Computed values

Hf2 Te3(10-10) (#148) (7.9 Å slab) was studied in DFT (PBEsol), where its D(E) averaged from about 0.2 eV below to about 0.2 eV above E_F equals 0.470 states/eV per atom.